formula  system  method  remark  excess stress per face along the cell's 5.05 Å edge (positive if tensile) [N/m]  excess stress per face perpendicular to the cell's 5.05 Å edge (positive if tensile) [N/m]  magnitude of the shear excess stress per face along the cell's 5.05 Å edge [N/m]
freestanding (100)-oriented nonpolar Pbcn Hf0.5Zr0.5O2 thin film with a thickness of 6 cation layers  indexed on a 4.9 × 5.7 × 5.2 Å cell, Hf and Zr in alternate planes, at -3% biaxial strain, bare  r²SCAN+rVV10  not checked against measurements; the film left that phase as it relaxed, and what it became depends on the search  2.06  8.26  0.20